First-principles data

the reaction CH* → C* + H* on Ir(100)
functional: harmonic transition-state theory on r2SCAN+rVV10//rev-vdW-DF2
remark: the same calculation in rev-vdW-DF2 missed its lab check on barriers
log10 k<sub>f</sub>(200 °C) in s⁻¹: 3.3
log10 k<sub>f</sub>(300 °C) in s⁻¹: 5.0
log10 k<sub>f</sub>(400 °C) in s⁻¹: 6.3
log10(k<sub>rev</sub>/s⁻¹) at 300 °C, per site at unit coverages: 4.1

decomposition of surface-bound N<sub>2</sub>H<sub>4</sub> to surface-bound NH<sub>2</sub>NH and H on Ru(0001) with 5.9 coadsorbed C<sub>2</sub>H<sub>5</sub> per nm², 1.02 nm² cell
functional: harmonic transition-state theory on rev-vdW-DF2
remark: this method missed its lab check on clean surfaces' barriers
log10 k<sub>f</sub>(200 °C) in s⁻¹: 9.4
log10 k<sub>f</sub>(300 °C) in s⁻¹: 10.1
log10 k<sub>f</sub>(400 °C) in s⁻¹: 10.6
log10(k<sub>rev</sub>/s⁻¹) at 300 °C, per site at unit coverages: 1.3

reaction Rh(acac)(cod)* → Rh(cyclo[CH2CH2CHCHCH2CHCHCH])(acac)* + H* on Rh(111) precovered with 23.5 B per nm², 1.57 nm² cell, acac: acetylacetonate, cod: 1,5-cyclooctadiene
functional: harmonic transition-state theory on rev-vdW-DF2
remark: this method missed its lab check on clean surfaces' barriers; the surface itself rearranges; an adsorbed state may be short-lived; the layer has a lower arrangement that the search missed; the search may have missed a lower arrangement of the layer; may be too fast, as any rise to the separated fragments isn't counted
log10 k<sub>f</sub>(200 °C) in s⁻¹: -4.4
log10 k<sub>f</sub>(300 °C) in s⁻¹: -1.4
log10 k<sub>f</sub>(400 °C) in s⁻¹: 0.8

the reaction MoO2F2* → MoO2F* + F* on Mo(110) precovered with 10.7 CO per nm², 1.12 nm² cell
functional: harmonic transition-state theory on r2SCAN+rVV10//rev-vdW-DF2
remark: the same calculation in rev-vdW-DF2 missed its lab check on clean surfaces' barriers; the barrier may be too high, as the path starts above the reactants' lowest state; the layer rearranges into a higher form than its reference, and a lower one may exist; may be too fast, as any rise to the separated fragments isn't counted
log10 k<sub>f</sub>(200 °C) in s⁻¹: -3.9
log10 k<sub>f</sub>(300 °C) in s⁻¹: -1.0
log10 k<sub>f</sub>(400 °C) in s⁻¹: 1.0

the reaction MeCpH* → (MeCp)* + H* on Si-terminated ZrSi2(021) (axes c < a < b), MeCpH: 1-methylcyclopentadiene
functional: harmonic transition-state theory on optB88-vdW//rev-vdW-DF2
remark: the same calculation in rev-vdW-DF2 missed its lab check on barriers
log10 k<sub>f</sub>(200 °C) in s⁻¹: 7.0
log10 k<sub>f</sub>(300 °C) in s⁻¹: 8.2
log10 k<sub>f</sub>(400 °C) in s⁻¹: 9.1
log10(k<sub>rev</sub>/s⁻¹) at 300 °C, per site at unit coverages: 4.8
log10 of the probability of reaction per surface impingement from the gas at 300 °C: 0.0

the reaction Al(CH3CH(CH2)CH3)(Cp)* → Al(Cp)* + CH3CH(CH2)CH3* on Al/Cu-terminated θ-CuAl2(101)
functional: harmonic transition-state theory on r2SCAN+rVV10//rev-vdW-DF2
remark: the same calculation in rev-vdW-DF2 missed its lab check on barriers
log10 k<sub>f</sub>(200 °C) in s⁻¹: 4.8
log10 k<sub>f</sub>(300 °C) in s⁻¹: 6.1
log10 k<sub>f</sub>(400 °C) in s⁻¹: 7.1
log10(k<sub>rev</sub>/s⁻¹) at 300 °C, per site at unit coverages: 4.1

AlH(CH<sub>3</sub>)<sub>2</sub>Cl* → Al(CH<sub>3</sub>)<sub>2</sub>Cl* + H* on Al/Ru-terminated RuAl(110)
functional: harmonic transition-state theory on rev-vdW-DF2
remark: this method missed its lab check on barriers; the saddle is mainly another motion than the bond's breaking; further bonds break past the saddle
log10 k<sub>f</sub>(200 °C) in s⁻¹: 12.1
log10 k<sub>f</sub>(300 °C) in s⁻¹: 12.3
log10 k<sub>f</sub>(400 °C) in s⁻¹: 12.3
log10(k<sub>rev</sub>/s⁻¹) at 300 °C, per site at unit coverages: 7.6

AlCl3* → AlCl2* + Cl* on Al/Ni-terminated NiAl(110) with 3.0 EtCp/nm² preadsorbed, cell cross-section 1.64 nm^2
functional: harmonic transition-state theory on rev-vdW-DF2
remark: this method missed its lab check on clean surfaces' barriers; may be too fast, as any rise to the separated fragments isn't counted
log10 k<sub>f</sub>(200 °C) in s⁻¹: 6.9
log10 k<sub>f</sub>(300 °C) in s⁻¹: 7.9
log10 k<sub>f</sub>(400 °C) in s⁻¹: 8.6

the reaction MoO2Br2* → MoOBr2* + O* on Si-terminated tetragonal MoSi2(112) precovered with 7.3 H per nm², 1.24 nm² cell
functional: harmonic transition-state theory on RPBE//rev-vdW-DF2
remark: the surface itself rearranges; the layer rearranges into a higher form than its reference, and a lower one may exist; may be too fast, as any rise to the separated fragments isn't counted
log10 k<sub>f</sub>(200 °C) in s⁻¹: 6.7
log10 k<sub>f</sub>(300 °C) in s⁻¹: 7.8
log10 k<sub>f</sub>(400 °C) in s⁻¹: 8.6
decadic logarithm of the reactive sticking coefficient at 300 °C in the absence of blocking by the layer: -4.2

reaction Ni(dmap)* → Ni* + dmap* on Ni/Si-terminated NiSi(010) (axes b < a < c), dmap: 1-dimethylamino-2-propoxide
functional: harmonic transition-state theory on r2SCAN+rVV10//rev-vdW-DF2
remark: the same calculation in rev-vdW-DF2 missed its lab check on barriers
log10 k<sub>f</sub>(200 °C) in s⁻¹: 4.6
log10 k<sub>f</sub>(300 °C) in s⁻¹: 6.0
log10 k<sub>f</sub>(400 °C) in s⁻¹: 7.0
log10(k<sub>rev</sub>/s⁻¹) at 300 °C, per site at unit coverages: 8.1

reaction AlH2(Me-amd)* → AlH2* + Me-amd* on Al-terminated Ni2Al3(10-11), Me-amd: N,N'-dimethylacetamidinate
functional: harmonic transition-state theory on RPBE//rev-vdW-DF2
remark: the barrier may be far too high, as the path may not begin at the reactant's lowest pose; no saddle, as the path falls straight to the products
log10 k<sub>f</sub>(200 °C) in s⁻¹: 12.5
log10 k<sub>f</sub>(300 °C) in s⁻¹: 12.8
log10 k<sub>f</sub>(400 °C) in s⁻¹: 13.0
log10(k<sub>rev</sub>/s⁻¹) at 300 °C, per site at unit coverages: 7.0
log10 of the probability of reaction per surface impingement from the gas at 300 °C: 0.0

Al(CH<sub>3</sub>O)I* → Al(CH<sub>3</sub>O)* + I* over the clean Al-terminated D023-ZrAl<sub>3</sub>(110) surface
functional: harmonic transition-state theory on RPBE//rev-vdW-DF2
log10 k<sub>f</sub>(200 °C) in s⁻¹: 7.1
log10 k<sub>f</sub>(300 °C) in s⁻¹: 8.0
log10 k<sub>f</sub>(400 °C) in s⁻¹: 8.7
log10(k<sub>rev</sub>/s⁻¹) at 300 °C, per site at unit coverages: 11.3